First-principles data

compound & case & functional & remark & result \\
\hline
Ta substituting for Si at the (114)[1-10] symmetric tilt grain boundary in C11b WSi2 & one solute atom per 0.82 nm² & RPBE & not checked against measurements & segregation energy from a substitutional site in bulk WSi2 (negative if bound) (most stable site) -1.96 eV \\
the aqueous cleavage of the Si-Ge bond of Si(GeH3)3-GeH3 (a cluster model of SiGe) by F⁻ with NH4⁺ & 3 further explicit waters, etchant at 1 mol/L, its parts already together, associative path & LC-ωPBE-D3(BJ)/SMD//B3LYP-D4 & this method missed its lab check; ωB97M-V's barriers for Ge and SiGe are far above those from measured etch rates & Gibbs energy barrier at 25 °C (largest rise from the reactants or any minimum reached first) 137.8 kJ/mol; log10 of the Eyring rate per bond in s⁻¹ (25 °C, 1 mol/L of preassociated etchant) -11.4 \\